{"formula": "amorphous HfO2 after 2.5 per nm² O-to-2 Br replacements on the bare surface", "case": "recoil ejection of HfBr from the surface, Hf at z_top − 1.62 Å (z_top = highest atom), HfBr kicked as one unit along the outward normal with its shared ligands, bonded to the surface via 3 Hf-O, 3 Hf-Br and 1 Br-Hf, A = 1.19 nm², T = 0 K, 20.29 eV recoil, single trajectory", "xc": "r2SCAN molecular dynamics", "remark": "a learned potential made the glass", "net potential-energy increase ΔE_p after 14.57 fs [eV]": 2.05, "net potential-energy increase ΔE_p after 29.11 fs [eV]": 4.75, "net potential-energy increase ΔE_p after 44.16 fs [eV]": 6.79, "net potential-energy increase ΔE_p after 62.25 fs [eV]": 7.68, "net potential-energy increase ΔE_p after 80.79 fs [eV]": 8.74, "net potential-energy increase ΔE_p after 104.98 fs [eV]": 9.47}